DFT results

GGA-PBE gives bismuth dioxide (space group No. 225) a total magnetic moment per atom of 0.00 μ_B/atom. r2SCAN+rVV10 predicts that zirconium diselenide (space group No. 227) has a total magnetic moment per atom of 0.00 μ_B/atom. GGA-PBEsol predicts that Y2Ir2Al intermetallic (space group No. 71) has a total magnetic moment per atom of 0.00 μ_B/atom. HSE06+D3 predicts that aluminum sulfide (space group No. 9) has a total magnetic moment per atom of 0.00 μ_B/atom. r²SCAN predicts that RhGeP (space group No. 14) has a total magnetic moment per atom of 0.00 μ_B/atom. LDA predicts that MgPt2 intermetallic (space group No. 227) has a total magnetic moment per atom of 0.00 μ_B/atom. r²SCAN gives Ba2Be4Al2O9 (space group P-62c) a total magnetic moment per atom of 0.00 μ_B/atom. HSE06+D3 gives calcium tellurite (space group No. 148) a total magnetic moment per atom of 0.00 μ_B/atom.